{"formula": "gaseous Cu(OiPr)", "case": "name: isopropoxocopper", "xc": "binary-encounter-Bethe (BEB) theory on Hartree-Fock orbitals with an ωB97M-V threshold", "remark": "not checked against measurements; Hartree-Fock's electronic state may differ from DFT's", "total ionisation cross section σ_ion for 70 eV electrons [Å²]": 12.5, "total ionisation cross section σ_ion for 100 eV electrons [Å²]": 12.8, "total ionisation cross section σ_ion for 200 eV electrons [Å²]": 11.2, "total ionisation cross section σ_ion for 500 eV electrons [Å²]": 7.23, "total ionisation cross section σ_ion for 1000 eV electrons [Å²]": 4.59}
{"formula": "gaseous HfCl(NH2)3", "case": "name: triamidochlorohafnium", "xc": "binary-encounter-Bethe (BEB) theory on Hartree-Fock orbitals with an ωB97M-V threshold", "remark": "not checked against measurements; Hartree-Fock's electronic state may differ from DFT's", "total ionisation cross section σ_ion for 70 eV electrons [Å²]": 14.8, "total ionisation cross section σ_ion for 100 eV electrons [Å²]": 14.4, "total ionisation cross section σ_ion for 200 eV electrons [Å²]": 11.6, "total ionisation cross section σ_ion for 500 eV electrons [Å²]": 6.82, "total ionisation cross section σ_ion for 1000 eV electrons [Å²]": 4.14}
{"formula": "gaseous TiCpF3", "case": "name: (cyclopentadienyl)trifluorotitanium", "xc": "binary-encounter-Bethe (BEB) theory on Hartree-Fock orbitals with an ωB97M-V threshold", "remark": "not checked against measurements; Hartree-Fock's electronic state may differ from DFT's", "total ionisation cross section σ_ion for 70 eV electrons [Å²]": 14.5, "total ionisation cross section σ_ion for 100 eV electrons [Å²]": 14.9, "total ionisation cross section σ_ion for 200 eV electrons [Å²]": 12.8, "total ionisation cross section σ_ion for 500 eV electrons [Å²]": 8.02, "total ionisation cross section σ_ion for 1000 eV electrons [Å²]": 5.01}
{"formula": "gaseous Ti(NHMe)4", "case": "name: tetrakis(methylamido)titanium", "xc": "binary-encounter-Bethe (BEB) theory on Hartree-Fock orbitals with an ωB97M-V threshold", "remark": "not checked against measurements; Hartree-Fock's electronic state may differ from DFT's", "total ionisation cross section σ_ion for 70 eV electrons [Å²]": 24.9, "total ionisation cross section σ_ion for 100 eV electrons [Å²]": 24.4, "total ionisation cross section σ_ion for 200 eV electrons [Å²]": 19.6, "total ionisation cross section σ_ion for 500 eV electrons [Å²]": 11.6, "total ionisation cross section σ_ion for 1000 eV electrons [Å²]": 7.05}
{"formula": "gaseous YOBr", "case": "name: bromooxoyttrium", "xc": "binary-encounter-Bethe (BEB) theory on Hartree-Fock orbitals with an ωB97M-V threshold", "remark": "not checked against measurements; Hartree-Fock's electronic state may differ from DFT's", "total ionisation cross section σ_ion for 70 eV electrons [Å²]": 10.5, "total ionisation cross section σ_ion for 100 eV electrons [Å²]": 10.1, "total ionisation cross section σ_ion for 200 eV electrons [Å²]": 7.92, "total ionisation cross section σ_ion for 500 eV electrons [Å²]": 4.61, "total ionisation cross section σ_ion for 1000 eV electrons [Å²]": 2.78}
{"formula": "gaseous thd", "case": "name: the neutral radical of the 2,2,6,6-tetramethyl-3,5-heptanedionato ligand", "xc": "binary-encounter-Bethe (BEB) theory on Hartree-Fock orbitals with an ωB97M-V threshold", "remark": "not checked against measurements", "total ionisation cross section σ_ion for 70 eV electrons [Å²]": 27.3, "total ionisation cross section σ_ion for 100 eV electrons [Å²]": 27.2, "total ionisation cross section σ_ion for 200 eV electrons [Å²]": 22.2, "total ionisation cross section σ_ion for 500 eV electrons [Å²]": 13.2, "total ionisation cross section σ_ion for 1000 eV electrons [Å²]": 8.09}
{"formula": "gaseous MoI5", "case": "name: molybdenum pentaiodide", "xc": "binary-encounter-Bethe (BEB) theory on Hartree-Fock orbitals with an ωB97M-V threshold", "remark": "not checked against measurements; Hartree-Fock's electronic state may differ from DFT's", "total ionisation cross section σ_ion for 70 eV electrons [Å²]": 29.0, "total ionisation cross section σ_ion for 100 eV electrons [Å²]": 26.7, "total ionisation cross section σ_ion for 200 eV electrons [Å²]": 19.6, "total ionisation cross section σ_ion for 500 eV electrons [Å²]": 10.8, "total ionisation cross section σ_ion for 1000 eV electrons [Å²]": 6.40}
{"formula": "gaseous SnMe3(OSiMe3)", "case": "name: trimethyl(trimethylsiloxo)tin", "xc": "binary-encounter-Bethe (BEB) theory on Hartree-Fock orbitals with an ωB97M-V threshold", "remark": "not checked against measurements", "total ionisation cross section σ_ion for 70 eV electrons [Å²]": 25.4, "total ionisation cross section σ_ion for 100 eV electrons [Å²]": 24.6, "total ionisation cross section σ_ion for 200 eV electrons [Å²]": 19.3, "total ionisation cross section σ_ion for 500 eV electrons [Å²]": 11.2, "total ionisation cross section σ_ion for 1000 eV electrons [Å²]": 6.77}
{"formula": "gaseous MoOCl2", "case": "name: dichlorooxomolybdenum", "xc": "binary-encounter-Bethe (BEB) theory on Hartree-Fock orbitals with an ωB97M-V threshold", "remark": "not checked against measurements; Hartree-Fock's electronic state may differ from DFT's", "total ionisation cross section σ_ion for 70 eV electrons [Å²]": 11.0, "total ionisation cross section σ_ion for 100 eV electrons [Å²]": 10.8, "total ionisation cross section σ_ion for 200 eV electrons [Å²]": 8.76, "total ionisation cross section σ_ion for 500 eV electrons [Å²]": 5.23, "total ionisation cross section σ_ion for 1000 eV electrons [Å²]": 3.19}
{"formula": "gaseous Ga(CH2Ph)Cl2", "case": "name: (benzyl)dichlorogallium", "xc": "binary-encounter-Bethe (BEB) theory on Hartree-Fock orbitals with an ωB97M-V threshold", "remark": "not checked against measurements", "total ionisation cross section σ_ion for 70 eV electrons [Å²]": 23.1, "total ionisation cross section σ_ion for 100 eV electrons [Å²]": 22.5, "total ionisation cross section σ_ion for 200 eV electrons [Å²]": 17.9, "total ionisation cross section σ_ion for 500 eV electrons [Å²]": 10.6, "total ionisation cross section σ_ion for 1000 eV electrons [Å²]": 6.52}
{"formula": "gaseous AlHI2", "case": "name: hydridodiiodoaluminium", "xc": "binary-encounter-Bethe (BEB) theory on Hartree-Fock orbitals with an ωB97M-V threshold", "remark": "not checked against measurements", "total ionisation cross section σ_ion for 70 eV electrons [Å²]": 13.3, "total ionisation cross section σ_ion for 100 eV electrons [Å²]": 12.1, "total ionisation cross section σ_ion for 200 eV electrons [Å²]": 8.66, "total ionisation cross section σ_ion for 500 eV electrons [Å²]": 4.70, "total ionisation cross section σ_ion for 1000 eV electrons [Å²]": 2.76}
{"formula": "gaseous Te(NH2)2", "case": "name: diamidotellurium", "xc": "binary-encounter-Bethe (BEB) theory on Hartree-Fock orbitals with an ωB97M-V threshold", "remark": "not checked against measurements", "total ionisation cross section σ_ion for 70 eV electrons [Å²]": 10.1, "total ionisation cross section σ_ion for 100 eV electrons [Å²]": 9.55, "total ionisation cross section σ_ion for 200 eV electrons [Å²]": 7.35, "total ionisation cross section σ_ion for 500 eV electrons [Å²]": 4.22, "total ionisation cross section σ_ion for 1000 eV electrons [Å²]": 2.54}
{"formula": "gaseous CBr", "case": "name: bromomethylidyne radical", "xc": "binary-encounter-Bethe (BEB) theory on Hartree-Fock orbitals with an ωB97M-V threshold", "remark": "not checked against measurements", "total ionisation cross section σ_ion for 70 eV electrons [Å²]": 5.72, "total ionisation cross section σ_ion for 100 eV electrons [Å²]": 5.43, "total ionisation cross section σ_ion for 200 eV electrons [Å²]": 4.15, "total ionisation cross section σ_ion for 500 eV electrons [Å²]": 2.36, "total ionisation cross section σ_ion for 1000 eV electrons [Å²]": 1.41}
{"formula": "gaseous SeCl(SMe)", "case": "name: chloro(methanethiolato)selenium", "xc": "binary-encounter-Bethe (BEB) theory on Hartree-Fock orbitals with an ωB97M-V threshold", "remark": "not checked against measurements", "total ionisation cross section σ_ion for 70 eV electrons [Å²]": 13.5, "total ionisation cross section σ_ion for 100 eV electrons [Å²]": 12.8, "total ionisation cross section σ_ion for 200 eV electrons [Å²]": 9.68, "total ionisation cross section σ_ion for 500 eV electrons [Å²]": 5.48, "total ionisation cross section σ_ion for 1000 eV electrons [Å²]": 3.27}
{"formula": "gaseous PHF", "case": "name: fluorohydridophosphorus", "xc": "binary-encounter-Bethe (BEB) theory on Hartree-Fock orbitals with an ωB97M-V threshold", "remark": "not checked against measurements", "total ionisation cross section σ_ion for 70 eV electrons [Å²]": 4.51, "total ionisation cross section σ_ion for 100 eV electrons [Å²]": 4.45, "total ionisation cross section σ_ion for 200 eV electrons [Å²]": 3.62, "total ionisation cross section σ_ion for 500 eV electrons [Å²]": 2.18, "total ionisation cross section σ_ion for 1000 eV electrons [Å²]": 1.34}
{"formula": "gaseous CuCl(NMe3)", "case": "name: chloro(trimethylamine)copper", "xc": "binary-encounter-Bethe (BEB) theory on Hartree-Fock orbitals with an ωB97M-V threshold", "remark": "not checked against measurements; its ionization threshold is unsure; Hartree-Fock's electronic state may differ from DFT's", "total ionisation cross section σ_ion for 70 eV electrons [Å²]": 16.1, "total ionisation cross section σ_ion for 100 eV electrons [Å²]": 16.1, "total ionisation cross section σ_ion for 200 eV electrons [Å²]": 13.6, "total ionisation cross section σ_ion for 500 eV electrons [Å²]": 8.50, "total ionisation cross section σ_ion for 1000 eV electrons [Å²]": 5.33}